amorphous TiO2 surface bearing 4.1 OH groups per nm², H2 adsorbed on a full inhibitor layer of acetylacetone (enol) (bound by Hacac + OH* → C5H7O2* + H2O; 2.0 per nm²), 1.46 nm² supercell; transition-state theory on HSE06-D3(BJ)//r²SCAN+rVV10 (remark: r2SCAN+rVV10 missed its lab check on layers' densities and losses; one patch of a glass that a learned potential made); k_B T² d ln k_des/dT for molecular desorption at 250 °C: 0.06 eV; log10 of the molecular desorption rate constant in s⁻¹ at 150 °C: 12.6; log10 of the molecular desorption rate constant in s⁻¹ at 250 °C: 12.8; log10 of the molecular desorption rate constant in s⁻¹ at 350 °C: 12.8; log10 of the molecular desorption rate constant in s⁻¹ at 450 °C: 12.9
a-Si3N4 with 4.3 NH2/nm² and 4.3 NH/nm², bis(cyclopentadienyl)ruthenium adsorbed on a full inhibitor layer of acetic acid (bound by AcOH + NH2* → C2H3O2* + NH3; 4.3 per nm²), less one molecule per cell,, 1.16 nm² supercell; transition-state theory on r²SCAN+rVV10 (remark: not checked against measurements; one patch of a glass that a learned potential made; the slab has a lower form; with estimated vibrations); k_B T² d ln k_des/dT for molecular desorption at 250 °C: 0.74 eV; log10 of the prefactor of molecular desorption in s⁻¹ at 250 °C: 16.3; log10 of the molecular desorption rate constant in s⁻¹ at 150 °C: 7.5; log10 of the molecular desorption rate constant in s⁻¹ at 250 °C: 9.2; log10 of the molecular desorption rate constant in s⁻¹ at 350 °C: 10.3
amorphous Al2O3 surface bearing 7.2 OH groups per nm², MoCl5 adsorbed on a full inhibitor layer of methanethiol (bound by MeSH + OH* → CH3S* + H2O; 4.5 per nm²), less one molecule per cell,, 1.11 nm² supercell; transition-state theory on optB88-vdW//r²SCAN+rVV10 (remark: not checked against measurements; one patch of a glass that a learned potential made; the slab has a lower form; with estimated vibrations); k_B T² d ln k_des/dT for molecular desorption at 400 °C: 1.66 eV; log10 of the molecular desorption rate constant in s⁻¹ at 250 °C: 3.5; log10 of the molecular desorption rate constant in s⁻¹ at 400 °C: 7.0; log10 of the molecular desorption rate constant in s⁻¹ at 550 °C: 9.3
TiN(100) (clean surface), RuO4 adsorbed on a full inhibitor layer of benzotriazole (bound by benzotriazole → C6H4N3* + ½ H2; 5.0 per nm²), 1.78 nm² supercell; transition-state theory on optB88-vdW//r²SCAN+rVV10 (remark: not checked against measurements; it binds more strongly between the inhibitors; the adsorbed precursor is ionized, so this holds only at about one per cell; with estimated vibrations); k_B T² d ln k_des/dT for molecular desorption at 250 °C: 0.71 eV; log10 of the molecular desorption rate constant in s⁻¹ at 150 °C: 7.0; log10 of the molecular desorption rate constant in s⁻¹ at 250 °C: 8.6; log10 of the molecular desorption rate constant in s⁻¹ at 350 °C: 9.7
model SiOCH: methylated a-SiO2, 2.8 Si-CH3 nm⁻², 1.4 OH nm⁻², RuO4 adsorbed on a full inhibitor layer of HCOOH (bound by HCOOH + OH* → CHO2* + H2O; 1.4 per nm²), less one molecule per cell,, 1.45 nm² supercell; transition-state theory on ωB97M-V//r²SCAN+rVV10 (remark: not checked against measurements; one patch of a glass that a learned potential made; the slab may have a lower form; with estimated vibrations); k_B T² d ln k_des/dT for molecular desorption at 250 °C: 0.45 eV; log10 of the molecular desorption rate constant in s⁻¹ at 150 °C: 10.0; log10 of the molecular desorption rate constant in s⁻¹ at 250 °C: 11.1; log10 of the molecular desorption rate constant in s⁻¹ at 350 °C: 11.8
clean W(110) surface, HfCl4 adsorbed on a full inhibitor layer of butanethiol (bound by BuSH → C4H9* + S* + ½ H2; 2.7 per nm²), 1.48 nm² supercell; transition-state theory on rev-vdW-DF2//r²SCAN+rVV10 (remark: not checked against measurements; with estimated vibrations); k_B T² d ln k_des/dT for molecular desorption at 250 °C: 0.41 eV; log10 of the molecular desorption rate constant in s⁻¹ at 150 °C: 11.6; log10 of the molecular desorption rate constant in s⁻¹ at 250 °C: 12.6
bare Mo(110), MoCl5 adsorbed on a full inhibitor layer of HCOOH (bound by HCOOH → CHO2* + ½ H2; 7.2 per nm²), less one molecule per cell,, 1.54 nm² cell; transition-state theory on r²SCAN+rVV10 (remark: not checked against measurements; with estimated vibrations); k_B T² d ln k_des/dT for molecular desorption at 400 °C: 2.65 eV; log10 of the prefactor of molecular desorption in s⁻¹ at 400 °C: 18.1; log10 of the molecular desorption rate constant in s⁻¹ at 250 °C: -7.5; log10 of the molecular desorption rate constant in s⁻¹ at 400 °C: -1.8; log10 of the molecular desorption rate constant in s⁻¹ at 550 °C: 1.8
amorphous Ta2O5 surface bearing 4.7 OH groups per nm², (cyclopentadienyl)tris(dimethylamido)hafnium adsorbed, 1.27 nm² supercell; transition-state theory on ωB97M-V//r²SCAN+rVV10 (remark: not checked against measurements; one patch of a glass that a learned potential made; the slab has a lower form); k_B T² d ln k_des/dT for molecular desorption at 250 °C: 2.05 eV; log10 of the molecular desorption rate constant in s⁻¹ at 150 °C: -2.4; log10 of the molecular desorption rate constant in s⁻¹ at 250 °C: 2.2; log10 of the molecular desorption rate constant in s⁻¹ at 350 °C: 5.4; log10 of the molecular desorption rate constant in s⁻¹ at 450 °C: 7.6
clean Cu(111) surface, hydridodimethylaluminium adsorbed, 0.88 nm² supercell; transition-state theory on rev-vdW-DF2//r²SCAN+rVV10 (remark: this method missed its lab check on desorption); k_B T² d ln k_des/dT for molecular desorption at 250 °C: 1.30 eV; log10 of the molecular desorption rate constant in s⁻¹ at 150 °C: 1.2; log10 of the molecular desorption rate constant in s⁻¹ at 250 °C: 4.2; log10 of the molecular desorption rate constant in s⁻¹ at 350 °C: 6.2; log10 of the molecular desorption rate constant in s⁻¹ at 450 °C: 7.6
amorphous HfO2 surface bearing 6.7 OH groups per nm², (cyclopentadienyl)tris(dimethylamido)hafnium adsorbed on a full inhibitor layer of ethanol (bound by EtOH + OH* → C2H5O* + H2O; 5.9 per nm²), 1.19 nm² supercell; transition-state theory on r²SCAN+rVV10 (remark: not checked against measurements; one patch of a glass that a learned potential made; with estimated vibrations); k_B T² d ln k_des/dT for molecular desorption at 250 °C: 0.67 eV; log10 of the prefactor of molecular desorption in s⁻¹ at 250 °C: 19.1; log10 of the molecular desorption rate constant in s⁻¹ at 150 °C: 11.2; log10 of the molecular desorption rate constant in s⁻¹ at 250 °C: 12.7
clean Ru(0001) surface, bis(2,4-dimethylpentadienyl)ruthenium adsorbed on a full inhibitor layer of aniline (bound by aniline → C6H6N* + ½ H2; 1.9 per nm²), less one molecule per cell,, 1.57 nm² supercell; transition-state theory on r²SCAN+rVV10 (remark: not checked against measurements; with estimated vibrations); k_B T² d ln k_des/dT for molecular desorption at 250 °C: 2.95 eV; log10 of the prefactor of molecular desorption in s⁻¹ at 250 °C: 19.7; log10 of the molecular desorption rate constant in s⁻¹ at 150 °C: -15.5; log10 of the molecular desorption rate constant in s⁻¹ at 250 °C: -8.8; log10 of the molecular desorption rate constant in s⁻¹ at 350 °C: -4.2